Simulation summary

germanium monosulfide (GeS) (space group Amm2) was studied in hybrid DFT (HSE06), where its density of states within about 0.4 eV of the Fermi level equals 0.038 states/eV per atom. YLa₂Mg₅ (space group C2/m) was studied in DFT (r2SCAN), where its density of states within about 0.4 eV of the Fermi level equals 0.767 states/eV per atom. Within optB86b-vdW, Mo₅Nb₄ (space group I4/mmm) is found to have a density of states within about 0.4 eV of the Fermi level of 0.611 states/eV per atom. L12 CrNi3 (space group Pm-3m) was studied in r2SCAN+rVV10, where its density of states within about 0.4 eV of the Fermi level equals 1.170 states/eV per atom, its spin polarisation near the Fermi level equals 65.74 % and its largest spin moment on one atom equals 2.786 μB. A neutral Pt vacancy defect (5-fold site) in Ga₄AuPt₃Y₂ (space group P4̄m2) (30-atom host supercell) was studied in DFT (r2SCAN), where its density of states within about 0.4 eV of the Fermi level equals 0.508 states/eV per atom. Within DFT (LDA), YBaB₁₂ (space group Fm3̄m) is found to have a density of states within about 0.4 eV of the Fermi level of 0.073 states/eV per atom. Within mBEEF, Ga-site Hg in GaCr₃N (space group R3̄m) (1/7 substitution) is found to have a density of states within about 0.4 eV of the Fermi level of 0.885 states/eV per atom. Sc2RuIrZn2 (space group Pm) was studied in DFT (PBEsol), where its density of states within about 0.4 eV of the Fermi level equals 0.464 states/eV per atom. TaZr₃Y₃N₈ (space group R3̄m) was studied in OFR2, where its density of states within about 0.4 eV of the Fermi level equals 0.181 states/eV per atom. Within r2SCAN+rVV10, Nb3In (space group Pm-3n) is found to have a density of states within about 0.4 eV of the Fermi level of 1.242 states/eV per atom. Sc-site Mn in NiRu₃Sc₂ (space group R3̄m) (1/8 substitution) was studied in DFT (PBEsol), where its density of states within about 0.4 eV of the Fermi level equals 0.860 states/eV per atom, its spin polarisation near the Fermi level equals 1.89 %, its net spin moment of the cell equals 4.427 μB and its largest spin moment on one atom equals 3.843 μB. Ga-site Si in GaZn₃Ni₃ (space group R3̄m) (1/4 substitution) was studied in DFT (PBEsol), where its density of states within about 0.4 eV of the Fermi level equals 0.453 states/eV per atom.